Calculated properties

formula & symmetry & functional & bulk modulus [GPa] \\
\hline
rhombohedral ordered In0.25Al0.75As0.25Sb0.75 & R3m, no. 160 & SevenNet-l3i5 (machine-learned potential) & 49 \\
tetragonal Al4CN2O & I-42m, no. 121 & SevenNet-l3i5 (machine-learned potential) & 171 \\
rhombohedral Sn3CuNi2 & R-3c, no. 167 & SevenNet-l3i5 (machine-learned potential) & 98 \\
rhombohedral ZnSiCl6 & R-3, no. 148 & PET-MAD-S 1.6 (machine-learned potential) & 42 \\
tetragonal TaW6Al & P4/mmm, no. 123 & MACE-MPA-0 (machine-learned potential) & 292 \\
cubic TaWNiAl & F-43m, no. 216 & PBEsol & 203 \\
orthorhombic MgZr3Ir2NiGa2 & Amm2, no. 38 & r2SCAN & 149 \\
hexagonal Zr6MnSn2 & P-62m, no. 189 & PBEsol & 115 \\